Crystal	Case	Method	Remark	Bader charge of K [e]	Bader volume of K [Å³]	Magnetic moment of K [μB]	Distance from K to its nearest atom [Å]
K at an Ti site in a-Ti35Al15N50	mean over sites	DFT-r2SCAN	a learned potential made the glass	0.69	14.6	0	2.38